| compound | symmetry | case | method | remark | result |
|---|---|---|---|---|---|
| Hf₂Ru₃Sb₂ | R3m, rhombohedral | at 300 K | r²SCAN | - | phonon thermal conductivity along the a axis 11 W/m-K; lattice thermal conductivity along [010] 11 W/m-K; c-axis phonon thermal conductivity kph 9.3 W/m-K |
| Fe₃Ge₂O₈ | P2₁/c, monoclinic | at 600 K | r²SCAN+U | - | lattice thermal conductivity 3.6 W/m-K; κ_lat without phonon-isotope scattering 3.6 W/m-K; phonon thermal conductivity for a grain size of 100 nm 2.8 W/m-K; phonon thermal diffusivity Dph 1.1 mm²/s; ρc_v 3.39 MJ/(m³ K); anharmonic linewidth/frequency (heat-capacity-weighted, %) 3.7 |
| clinoenstatite (MgO₃Si) | P2₁/c, monoclinic | at 600 K | r²SCAN | - | phonon thermal conductivity along the a axis 4.5 W/m-K; lattice thermal conductivity along [010] 4.1 W/m-K; c-axis phonon thermal conductivity kph 6.2 W/m-K |
| AlAuCr₄S₈ | F-43m, cubic | at 300 K | r²SCAN | - | lattice thermal conductivity 3.6 W/m-K; κ_lat without phonon-isotope scattering 3.7 W/m-K; phonon thermal conductivity for a grain size of 100 nm 2.3 W/m-K; phonon thermal diffusivity Dph 1.8 mm²/s; ρc_v 1.99 MJ/(m³ K); anharmonic linewidth/frequency (heat-capacity-weighted, %) 1.1 |
| CaNb₂O₆ | C2/m, monoclinic | at 600 K | r²SCAN | - | lattice thermal conductivity 3.6 W/m-K; κ_lat without phonon-isotope scattering 3.6 W/m-K; phonon thermal conductivity for a grain size of 100 nm 3.0 W/m-K; phonon thermal diffusivity Dph 1.3 mm²/s; ρc_v 2.76 MJ/(m³ K); anharmonic linewidth/frequency (heat-capacity-weighted, %) 4.7 |
| MgNiO₇P₂ | P-1, triclinic | at 300 K | r²SCAN+U | - | lattice thermal conductivity 5.8 W/m-K; κ_lat without phonon-isotope scattering 5.9 W/m-K; phonon thermal conductivity for a grain size of 100 nm 4.1 W/m-K; phonon thermal diffusivity Dph 2.4 mm²/s; ρc_v 2.48 MJ/(m³ K); anharmonic linewidth/frequency (heat-capacity-weighted, %) 1.8 |
| Ca₆S₅Se | C2/m, monoclinic | at 300 K | r²SCAN | - | lattice thermal conductivity 10 W/m-K; κ_lat without phonon-isotope scattering 11 W/m-K; phonon thermal conductivity for a grain size of 100 nm 6.1 W/m-K; phonon thermal diffusivity Dph 6.3 mm²/s; ρc_v 1.63 MJ/(m³ K); anharmonic linewidth/frequency (heat-capacity-weighted, %) 0.72 |
| brownmillerite In₂O₅Sr₂ | - | at 300 K | r²SCAN | - | phonon thermal conductivity along the a axis 2.4 W/m-K; lattice thermal conductivity along [010] 2.5 W/m-K; c-axis phonon thermal conductivity kph 2.6 W/m-K |
| FePtSb₂Ti₂ | I-42d, tetragonal | at 600 K | r²SCAN | - | phonon thermal conductivity along the a axis 5.0 W/m-K; lattice thermal conductivity along [010] 5.0 W/m-K; c-axis phonon thermal conductivity kph 4.7 W/m-K |
| beta-CrHgO₄ | - | at 300 K | r²SCAN | - | phonon thermal conductivity along the a axis 2.0 W/m-K; lattice thermal conductivity along [010] 1.1 W/m-K; c-axis phonon thermal conductivity kph 1.3 W/m-K |
| LaCrO3 | R-3c | at 600 K | r²SCAN+U | - | phonon thermal conductivity along the a axis 1.9 W/m-K; lattice thermal conductivity along [010] 1.9 W/m-K; c-axis phonon thermal conductivity kph 2.4 W/m-K |
| AsCuO₄ | C2/m, monoclinic | at 600 K | r²SCAN+rVV10 | - | phonon thermal conductivity along the a axis 5.0 W/m-K; lattice thermal conductivity along [010] 43 W/m-K; c-axis phonon thermal conductivity kph 14 W/m-K |
| CuFeCr4Se8 | F-43m | at 300 K | r²SCAN | - | lattice thermal conductivity 10 W/m-K; κ_lat without phonon-isotope scattering 10 W/m-K; phonon thermal conductivity for a grain size of 100 nm 4.6 W/m-K; phonon thermal diffusivity Dph 5.3 mm²/s; ρc_v 1.90 MJ/(m³ K); anharmonic linewidth/frequency (heat-capacity-weighted, %) 0.71 |
| AsCuK₂ | Cmcm, orthorhombic | at 300 K | r²SCAN+rVV10 | - | lattice thermal conductivity 1.4 W/m-K; κ_lat without phonon-isotope scattering 1.4 W/m-K; phonon thermal conductivity for a grain size of 100 nm 1.2 W/m-K; phonon thermal diffusivity Dph 0.95 mm²/s; ρc_v 1.48 MJ/(m³ K); anharmonic linewidth/frequency (heat-capacity-weighted, %) 4.4 |
| B₂Ru | Pmmn, orthorhombic | at 600 K | r²SCAN | metallic, and in good metals electrons carry most of the heat; by r2SCAN, their part is 26 W/(m K) at 300 K; the lattice part leaves out scattering by electrons, so may be too high | phonon thermal conductivity along the a axis 27 W/m-K; lattice thermal conductivity along [010] 16 W/m-K; c-axis phonon thermal conductivity kph 14 W/m-K |
| YCuS2 | P212121 | at 300 K | r²SCAN | - | phonon thermal conductivity along the a axis 1.2 W/m-K; lattice thermal conductivity along [010] 0.92 W/m-K; c-axis phonon thermal conductivity kph 1.1 W/m-K |